Computed values

| compound | symmetry | case | method | remark | result |
|---|---|---|---|---|---|
| InGaZnO4 in the amorphous state | - | O atom (bonded to 2 In and 1 Ga; 2.86 Å from the defect) at an O vacancy with one H 4.1 Å away (charge -1; as H on metal; the missing O was bonded to 2 Ga and 1 Zn; the metals nearest to the vacant site are In at 2.0 Å, In at 2.1 Å, In at 2.4 Å, Ga at 2.8 Å and Ga at 3.5 Å) | DFT (r2SCAN) | such values missed their lab check; a learned potential made the glass; it may ionize in a larger cell; metals trap two of the electrons, and in HSE06 such forms are almost never as stable as charge +1 | C_Q(¹⁷O) -4.67 MHz; quadrupolar asymmetry 0.64 |
| amorphous indium-zinc oxide (1:3 In:Zn) | - | O atom (neighbours Zn at 1.85 Å (which has 4 O), Zn at 1.87 Å (4 O), Zn at 1.89 Å (4 O)), pristine, quenched model 6, 1 eV broadening, energies calibrated against the measured ZnO peak | r2SCAN with half a core hole | not checked against measurements; a learned potential made the glass | oxygen K-edge photoabsorption cross section at peak 1 of 3 0.99 Mb; O K-edge XAS intensity at the top of peak 2 of 3 (as a cross section) 0.84 Mb; O K-edge absorption cross section at the 3rd of 3 peaks 0.67 Mb |
| wet chemical oxidation of the Si-Si bond of SiF3-SiH2SiH3 (Si cluster model) with aqueous H2O2 | - | extra explicit H2O: 3, etchant: 1 mol/L, reaction type: multistep oxidation | ωB97M-V/SMD//B3LYP-D4 | this method missed its lab check; in ωB97M-V/SMD it lies below a neighboring minimum, so is no barrier from that side | ΔG‡(TS2, H transfer) measured from the separated reactants at 25 °C 27.8 kJ mol⁻¹ |
| pre-reaction complex of the gas-phase ligand exchange WO(CH3)F3 + Al(CH3)3 → WO(CH3)2F2 + Al(CH3)2F | - | total electron spin 0 | ωB97X-D3(BJ) | - | Al-F bond distance (bond that forms during the reaction) 3.75 Å; Mayer bond order of the Al–F bond formed in the reaction 0.00 |
| the reaction Si2H6* → SiH3SiH2* + H* on Rh(211) precovered with 5.6 Cl per nm² | - | 1.07 nm² cell | RPBE//rev-vdW-DF2 | the saddle has no imaginary mode on a rigid slab; the saddle is mainly another motion than the bond's breaking | saddle-point energy with respect to the gaseous reactant 0.48 eV |
| amorphous phase of In-Ga-Zn-O with 1:2:1 cation stoichiometry | - | Ga atom (bonded to 4 O; 3.24 Å from the defect) at an O vacancy holding two H (charge 0; as two H on metals; the missing O was bonded to 1 In, 1 Ga and 1 Zn; nearest metals Zn at 1.8 Å, Ga at 2.1 Å, In at 2.6 Å, Ga at 3.1 Å and Ga at 3.2 Å) | HSE06 on r2SCAN geometries | such values missed their lab check; a learned potential made the glass | gallium-71 quadrupolar coupling C_Q -8.9 MHz |
| monoclinic HfO2 | P2_1/c | complex formed by sulfur on the oxygen site and an oxygen monovacancy (S_O–V_O), O sites with 3 Hf ligands, mean bond length 2.08 Å, and 3 Hf ligands, mean bond length 2.08 Å, net spin moment 1 μB when the charge is +3 and 0 μB when it is +2, metastable geometry at charge +3 | DD-r2SCAN | it has rearranged away from the named sites; one charge is never the lowest (negative U) | mass-weighted atomic displacement between the relaxed +3 and +2 charge states 3.28 amu^½ Å; max. atomic displacement, +3/+2 0.21 Å |
| GaAs | - | palladium on the gallium site (Pd_Ga), total magnetization (μB): 2 for q = +1, 3 for q = 0 | DFT (r2SCAN) | the spin is unsure; from an extrapolated curve; such barriers missed their lab check, and real ones can be far lower | classical e⁻ capture barrier (CCD curve crossing, q_initial = +1) 1.89 eV; E_b,p (classical, CC diagram, q = 0 before capture) 0.00 eV |